Simulation summary

With PBEsol, harmonic, we obtain for TiSnO4 (Cmmm, #65) a PBEsol frequency of the lowest zone-center optical mode (imaginary given as negative) of -107 cm^-1, a highest zone-centre vibrational frequency in PBEsol neglecting LO–TO splitting of 761 cm^-1, a PBEsol-calculated frequency of the lowest-lying cell-doubling phonon (negative for an unstable mode) of -95 cm^-1, a GGA-PBEsol frequency of the leading phonon instability (negative, 0 if absent) of -107 cm^-1 and a maximum phonon frequency (PBEsol) of 786 cm^-1.

Calculations on V3N2 (Pmn2_1, #31) with PBEsol, harmonic yield a PBEsol frequency of the lowest zone-center optical mode (imaginary given as negative) of 186 cm^-1, a highest zone-centre vibrational frequency in PBEsol neglecting LO–TO splitting of 701 cm^-1, a PBEsol-calculated frequency of the lowest-lying cell-doubling phonon (negative for an unstable mode) of 116 cm^-1, a GGA-PBEsol frequency of the leading phonon instability (negative, 0 if absent) of 0 cm^-1, a maximum phonon frequency (PBEsol) of 735 cm^-1 and a ⟨ωph⟩ from PBEsol of 400 cm^-1.

Calculations on Sc3Ga5O12 (Ia-3d, #230) with PBEsol, harmonic yield a PBEsol frequency of the lowest zone-center optical mode (imaginary given as negative) of 82 cm^-1, a highest zone-centre vibrational frequency in PBEsol neglecting LO–TO splitting of 769 cm^-1, a PBEsol-calculated frequency of the lowest-lying cell-doubling phonon (negative for an unstable mode) of 41 cm^-1, a GGA-PBEsol frequency of the leading phonon instability (negative, 0 if absent) of 0 cm^-1, a maximum phonon frequency (PBEsol) of 769 cm^-1 and a ⟨ωph⟩ from PBEsol of 364 cm^-1.

With PBEsol, harmonic, we obtain for Y5Pt3 (P6_3/mcm, #193) a PBEsol frequency of the lowest zone-center optical mode (imaginary given as negative) of -35 cm^-1, a highest zone-centre vibrational frequency in PBEsol neglecting LO–TO splitting of 225 cm^-1, a PBEsol-calculated frequency of the lowest-lying cell-doubling phonon (negative for an unstable mode) of -34 cm^-1, a GGA-PBEsol frequency of the leading phonon instability (negative, 0 if absent) of -35 cm^-1 and a maximum phonon frequency (PBEsol) of 227 cm^-1.

With PBEsol, harmonic, we obtain for descloizite (PbZnVO4(OH)) a PBEsol frequency of the lowest zone-center optical mode (imaginary given as negative) of -42 cm^-1, a highest zone-centre vibrational frequency in PBEsol neglecting LO–TO splitting of 3045 cm^-1, a PBEsol-calculated frequency of the lowest-lying cell-doubling phonon (negative for an unstable mode) of -5 cm^-1, a GGA-PBEsol frequency of the leading phonon instability (negative, 0 if absent) of -42 cm^-1 and a maximum phonon frequency (PBEsol) of 3083 cm^-1.

Calculations on ScTaGe (I4/mmm) with PBEsol, harmonic yield a PBEsol frequency of the lowest zone-center optical mode (imaginary given as negative) of 112 cm^-1, a highest zone-centre vibrational frequency in PBEsol neglecting LO–TO splitting of 237 cm^-1, a PBEsol-calculated frequency of the lowest-lying cell-doubling phonon (negative for an unstable mode) of -51 cm^-1, a GGA-PBEsol frequency of the leading phonon instability (negative, 0 if absent) of -51 cm^-1 and a maximum phonon frequency (PBEsol) of 243 cm^-1.

With PBEsol, harmonic, we obtain for Y2Ru3Ge5 (Ibam) (element: Y) a PBEsol frequency of the lowest zone-center optical mode (imaginary given as negative) of 28 cm^-1, a highest zone-centre vibrational frequency in PBEsol neglecting LO–TO splitting of 309 cm^-1, a PBEsol-calculated frequency of the lowest-lying cell-doubling phonon (negative for an unstable mode) of 58 cm^-1, a GGA-PBEsol frequency of the leading phonon instability (negative, 0 if absent) of 0 cm^-1, a maximum phonon frequency (PBEsol) of 312 cm^-1 and a ⟨ωph⟩ from PBEsol of 172 cm^-1.

With PBEsol, harmonic, we obtain for Li2Pt (P6/mmm, #191) a PBEsol frequency of the lowest zone-center optical mode (imaginary given as negative) of -37 cm^-1, a highest zone-centre vibrational frequency in PBEsol neglecting LO–TO splitting of 502 cm^-1, a PBEsol-calculated frequency of the lowest-lying cell-doubling phonon (negative for an unstable mode) of 44 cm^-1 and a maximum phonon frequency (PBEsol) of 512 cm^-1.

Calculations on Ir3Ge7 (Im-3m, #229) (element: Ge) with PBEsol, harmonic yield a PBEsol frequency of the lowest zone-center optical mode (imaginary given as negative) of 75 cm^-1, a highest zone-centre vibrational frequency in PBEsol neglecting LO–TO splitting of 283 cm^-1, a PBEsol-calculated frequency of the lowest-lying cell-doubling phonon (negative for an unstable mode) of 66 cm^-1, a GGA-PBEsol frequency of the leading phonon instability (negative, 0 if absent) of 0 cm^-1, a maximum phonon frequency (PBEsol) of 283 cm^-1 and a ⟨ωph⟩ from PBEsol of 169 cm^-1.

Calculations on Mn2CoAl2B2 (Cmmm, #65) with PBEsol, harmonic yield a PBEsol frequency of the lowest zone-center optical mode (imaginary given as negative) of 161 cm^-1, a highest zone-centre vibrational frequency in PBEsol neglecting LO–TO splitting of 918 cm^-1, a PBEsol-calculated frequency of the lowest-lying cell-doubling phonon (negative for an unstable mode) of 93 cm^-1, a GGA-PBEsol frequency of the leading phonon instability (negative, 0 if absent) of 0 cm^-1, a maximum phonon frequency (PBEsol) of 948 cm^-1 and a ⟨ωph⟩ from PBEsol of 386 cm^-1.

Calculations on Ti3Sn2O10 (Cmm2, #35) with PBEsol, harmonic yield a PBEsol frequency of the lowest zone-center optical mode (imaginary given as negative) of -69 cm^-1, a highest zone-centre vibrational frequency in PBEsol neglecting LO–TO splitting of 769 cm^-1, a PBEsol-calculated frequency of the lowest-lying cell-doubling phonon (negative for an unstable mode) of -75 cm^-1, a GGA-PBEsol frequency of the leading phonon instability (negative, 0 if absent) of -75 cm^-1 and a maximum phonon frequency (PBEsol) of 780 cm^-1.

With PBEsol, harmonic, we obtain for Hg4TeSe2S (I-42m, #121) a PBEsol frequency of the lowest zone-center optical mode (imaginary given as negative) of 20 cm^-1, a highest zone-centre vibrational frequency in PBEsol neglecting LO–TO splitting of 241 cm^-1, a PBEsol-calculated frequency of the lowest-lying cell-doubling phonon (negative for an unstable mode) of 16 cm^-1, a GGA-PBEsol frequency of the leading phonon instability (negative, 0 if absent) of 0 cm^-1, a maximum phonon frequency (PBEsol) of 248 cm^-1 and a ⟨ωph⟩ from PBEsol of 108 cm^-1.